Computed values

Compound  Symmetry  Method  Remark  Calculated energy band gap [eV]
TbNi(SO4)(OH)3  Pnma, #62  HSE  4f levels left out  5.66
Y3TeI7  P3m1, #156  r²SCAN+rVV10  -  2.49
Rb4Cu3HgF12  Im-3m, #229  HSE  -  1.89
TlPd2F5  Imma, #74  HSE  -  2.35
Sc7C2Cl10  C2/m, #12  r²SCAN  -  0.00
NaSr2CmTi4O12  P-42m, #111  HSE  -  3.40
Ba2GdO4  I4/mmm, #139  HSE  -  0.00
Mn5W(PO4)6  P1, #1  HSE  -  1.66
BaCu3Si  P4/nmm, #129  r²SCAN  -  0.00
AgSiTeO6  C2/c, #15  HSE  -  2.11
IrPS  Pca21  HSE  -  2.56
Li2AgRhBr6  R3, #146  HSE  -  2.47
C8H9CuN5O3S  P-1, #2  HSE  -  2.32
Rb2ThI2Cl4  I4/mmm, #139  HSE  -  5.04
Ce2UP3  P-3m1, #164  HSE  -  0.00
La2ZnGe2  C2/m, #12  HSE  -  0.00